DFT results

compound; space group; case; theory; result
PdNi5; P-3m1; -; PBEsol+DMFT; "max. long-lived d moment (PM state) 0.426 Bohr magnetons; instantaneous d-shell moment (maximum over sites) 1.047 Bohr magnetons"
CaMg2Cu4; -; (100)-cut slab, about 8 Å thick, orientation given in the ordered crystal's axes, with nickel in place of the outermost copper; HSE06 hybrid DFT; WF 3.84 eV
Bi2Sb4SeTe8; P3m1; neutral Bi on the Te site (site 3 of 8), 45-atom cell, chemical potentials of the pure elements; MACE-MPA-0+D3(BJ) (machine-learned potential); E_form 0.88 eV
NiSe; R-3m; sheet, 1 layer; r2SCAN meta-GGA; WF 4.84 eV